Simulation summary

HSE06 gives In5P3Te3 in Pc, monoclinic a calculated bandgap of 0.61 eV.

r2SCAN predicts that a neutral vacant copper site (VCu) in Cu3Au4 in I4/mmm, tetragonal (Cu-rich) has a defect formation enthalpy ΔH_f of 0.53 eV.

r2SCAN predicts that the beryllium interstitial (Be(i)) in Cu7Ag in Fm-3m, cubic has an E_bind (single Be interstitial) of -1.26 eV, a volume occupied by a single inserted Be atom of 11.7 Å3 and a difference in total cell magnetic moment (with minus without one interstitial Be atom) of 0.00 μ_B.

HSE06 predicts that Na2Zn2O3 in P4_32_12, tetragonal has a magnetic moment per atom of 0.00 Bohr magnetons per atom.